| Compound | Space group | System | Theory | Energy of substitution [eV] |
|---|---|---|---|---|
| GeSi5C5Sn | P3, trigonal | P substitutional on Si (PSi) (site 1 of 3), 1 in 15 | PET-OMat-S (machine-learned potential) | 0.89 |